With PET-OMat-S (machine-learned potential), we obtain for AlN$_{2}$Nb (I4$_{1}$/amd) a frequency of the lowest Γ-point optical mode (negative values denote imaginary frequencies) of 164.5 cm-1.